Calculations on SiH3Cl* → SiH2Cl* + H* on Co-precovered, Si-terminated CoSi2(111) (5.4 Co/nm²) (periodic surface cell of 1.12 square nanometres) with rev-vdW-DF2 (remark: DFT didn't follow the whole path) yield a Si-H distance in the transition state (breaking bond) of 2.15 Å, a magnitude of the transition state's imaginary frequency (rigid slab) of 100 cm-1, a net Bader charge on the adsorbate in the transition state of -0.12 e and a zero-point correction to the forward barrier of -0.01 eV. With rev-vdW-DF2, we obtain for the reaction SiH2Cl2* → SiHCl2* + H* on Si-terminated tetragonal WSi2(112) precovered with 14.5 Si per nm² (1.24 nm² cell) (remark: the surface itself rearranges; the layer rearranges into a lower form than its reference; the search may have missed a lower arrangement of the layer) a Si-H distance in the transition state (breaking bond) of 1.61 Å, a magnitude of the transition state's imaginary frequency (rigid slab) of 69 cm-1, a net Bader charge on the adsorbate in the transition state of -0.29 e and a zero-point correction to the forward barrier of -0.06 eV.